ordered Ta2.75Nb0.25Cr [Pm-3m] was studied in MS-B86bl, where its calculated band gap equals 0.00 eV. Within DFT-HSE06, post-aragonite strontium carbonate is found to have a calculated band gap of 6.58 eV. Within DFT-r2SCAN, Ta6CrMo5 [Immm] (-1.5% biaxial strain in the (010) plane) is found to have a calculated band gap of 0.00 eV. AlN [F-43m] was studied in DFT-HSE06, where its calculated band gap equals 4.58 eV. When AlN (F-43m) is measured, the band gap is 5.34 eV (zincblende). Within DD-RSH-CAM, Cs2SeI6 [Fm-3m] is found to have a calculated band gap of 1.97 eV. Within DFT-PBEsol, CrAs2 (chromium diarsenide) [Cmc21] is found to have a calculated band gap of 0.00 eV. Within v2-sregTM, Nb3TaY2Ge4 [C222] is found to have a calculated band gap of 0.00 eV. Within r2SCAN+D3(BJ), HfNbSnS6 [P-31m] is found to have a calculated band gap of 0.00 eV. Within rev-vdW-DF2, BiSb3S2Se2Te2 [Pm] (remark: doubtful: the gap is so narrow that the bands may be crossed or inverted) is found to have a calculated band gap of 0.04 eV. Within r2SCANh, InCsTe2 [Ama2] is found to have a calculated band gap of 2.36 eV. Experimentally, InCsTe2 (I4/mcm) has a band gap of 2.16 eV. Within r2SCAN+rVV10, Y4Sb3Se [Pmm2] is found to have a calculated band gap of 0.00 eV. CuAg5As2S8 [C2] (at 2 GPa) was studied in DFT-HSE06, where its calculated band gap equals 1.68 eV. Within DFT-PBEsol, pyrite-type tin dioxide [Pa-3] is found to have a calculated band gap of 0.80 eV. As measured, SnO2 (rutile, P42/mnm) has a band gap of 3.6 eV (single crystal). Within DFT-PBEsol, PtHf2Si2 [C2/m] (on the lattice of Hf2NiSi2) is found to have a calculated band gap of 0.00 eV. LiScO2 (lithium scandate) [R-3m] was studied in evGW@r2SCAN, where its calculated band gap equals 6.30 eV. Within DFT-HSE06, calcium-ferrite-type CaGa2O4 [Pnma] is found to have a calculated band gap of 5.01 eV. SnAuPd2 [P4/mmm] was studied in DFT-HSE06 (remark: doubtful: it relaxed to a cell whose proportions differ from the given one's by over 8%), where its calculated band gap equals 0.00 eV. B3N2As [R32] (-2.25% biaxial strain in the (0001) plane) was studied in DFT-HSE06, where its calculated band gap equals 1.69 eV. Within DFT-PBEsol, Pd4Y3As4 [Immm] is found to have a calculated band gap of 0.00 eV. Within DFT-r2SCAN, Re2NbS3Se3 [P3m1] is found to have a calculated band gap of 0.00 eV. InAg7 [Pmmm] was studied in DFT-HSE06, where its calculated band gap equals 0.00 eV. CaMgCo4 [F-43m] was studied in r2SCAN+rVV10, where its calculated band gap equals 0.00 eV. Within DFT-HSE06, Ga8C4S2TeSe [Imm2] is found to have a calculated band gap of 0.00 eV. Ti3LuN4 [P63/mmc] was studied in PBEsol+DMFT, where its calculated band gap equals 0.00 eV.